We ran r2SCAN+rVV10 on KNa(NO3)2 (R-3) and found that its modulus of rigidity (G) is 9 GPa and its modulus of elasticity in tension is 24 GPa. We ran r2SCAN meta-GGA on EuZn2Sb2 (P-3m1) and found that its modulus of rigidity (G) is 22 GPa and its modulus of elasticity in tension is 57 GPa.